compound	space group	case	method	ionization potential (IP) [eV]
rhombohedral cesium monoxide	R-3m, no. 166	(11-20) face, 8.5 Å thick film	DFT-PBE	2.0
rhombohedral ZnBeSTe	R3m, no. 160	(11-20) face, 5.9 Å thick film	PBE+D3(BJ)	5.4
rhombohedral ordered Mg0.2Zn0.8S	R3m, no. 160	(11-20) face, 7.6 Å thick film	DFT (LDA)	6.2
tetragonal TiZrSr2O6	I4/m, no. 87	(100) face, 8.5 Å thick film	DFT-PBEsol	5.7
monoclinic ordered Ga0.5Al0.5As	Cm, no. 8	(010) face, 6.0 Å thick film	HSE06@PBE	5.6
Pt2TiTeSSe4	-	two-dimensional structure	DFT-PBE	4.7
TiO2	-	(100) film, about 9 Å thick	DFT-PBE	7.7
tetragonal magnesium germanium phosphide	I-42d, no. 122	(110) face, 4.1 Å thick film	HSE06@PBE	6.1
monoclinic ordered Sb2Se1.5Te1.5	C2/m, no. 12	two-dimensional structure, 2 monolayers	DFT (LDA)	5.2
Li3LaBi2	-	(10-10) film, about 12 Å thick, with Cu for the outermost Li	DFT-PBEsol	4.4
monoclinic GeSiN2O	P21, no. 4	(100) face, 4.8 Å thick film	PBE0@PBE	8.2
monoclinic AlInGaN3	C2/m, no. 12	(100) face, 15.0 Å thick film	DFT-PBEsol	6.5
rhombohedral Al3Ga2P3As2	R3m, no. 160	(11-20) face, 7.9 Å thick film	PBE+D3	5.5
orthorhombic Ge5Si	Imm2, no. 44	(010) face, hydrogen-terminated film, 6.1 Å thick	DFT (LDA)	4.7
NaCl-type strontium sulphide	-	(001) face, 11.8 Å thick film	DFT (LDA)	4.7
beta-lead monoxide	Pbcm, no. 57	two-dimensional structure, 2 monolayers	PBE+D3(BJ)	4.7